We ran HSE06 on the (100) surface of insoluble anhydrite (CaSO4) (outermost layer O, subsurface CaSO2, from the bulk band edges) and found that its conduction band minimum below the vacuum level is 0.76 eV.